Simulation summary

* CoH(PF₃)* on Co/Si-terminated CoSi₂(110): rev-vdW-DF2 nearest surface Si distance from adsorbate Co 2.39 Å, shortest Co-Co bond length at the adsorbate/surface interface 2.64 Å, nearest surface Co distance from adsorbate H 1.67 Å, nearest surface Si distance from adsorbate H 1.83 Å, d(Co–P) in the adsorbate 2.06 Å, d(F–P) in the adsorbate 1.58 Å
* CoCp(CO)2 adsorbed on Co/Si-terminated CoSi(100) precovered with 14.1 Si per nm², periodic surface cell of 1.56 square nanometres: rev-vdW-DF2 (remark: the surface itself rearranges) nearest surface Si distance from adsorbate Co 2.47 Å, nearest surface Si distance from adsorbate C 1.86 Å, nearest surface Si distance from adsorbate O 1.74 Å, max. Co-C bond length (adsorbate) 2.12 Å, longest intra-adsorbate C-C bond length 1.44 Å, max. C-O bond length (adsorbate) 1.40 Å